First-principles data

Compound & Case & Method & Remark & Result \\
\hline
Si(111) with one H on each top Si atom & etch step (*Si)GeH(OH)2 → *SiH + Ge(OH)2(g) (Ge(OH)2 leaving), 1.15 nm² cell & r²SCAN+rVV10 & - & change in zero-point energy from initial state to transition state -0.07 eV; zero-point correction to the reaction energy to the separated products -0.03 eV \\
hydroxylated α-quartz SiO$_2$(0001) surface with a geminal silanol density of 9.7 OH/nm² & etch step (*O)2Si(OH)2 + HF(g) + HF(g) → (*O)SiF(OH)2 + *OH + HF(g) (HF breaking the Si-O back bond, with a second HF as the proton's relay), 1.44 nm² cell & r²SCAN+rVV10 & the saddle covers only a later part of the step & change in zero-point energy from the adsorbed state to the transition state 0.03 eV; zero-point contribution to the energy of the transition state above the separated reactants 0.19 eV \\
otherwise H-passivated 4H-SiC(0001) surface with bilayer-high steps & reaction F* + H* → HF(g) (recombinative desorption) at an atom of a step's edge and the lower terrace's nearest (C-F and Si-H), 2.62 nm² cell & r²SCAN+rVV10 & - & change in activation barrier due to zero-point energy -0.16 eV; zero-point energy correction to the reaction energy to the separated products -0.07 eV \\
β-Si$_3$N$_4$(0001) with surface densities of 6.0 NH$_2$/nm² and 6.0 NH/nm² & etch step (*N)2(*NH)Si(NH2) + HF(g) → (*N)2(*NH)SiF + NH3(g) (HF replacing NH2, with a neighbouring group of the surface as the proton's relay), 1.50 nm² cell & r²SCAN+rVV10 & the saddle covers only a later part of the step & change in zero-point energy from the adsorbed state to the transition state -0.03 eV; zero-point contribution to the energy of the transition state above the separated reactants 0.05 eV \\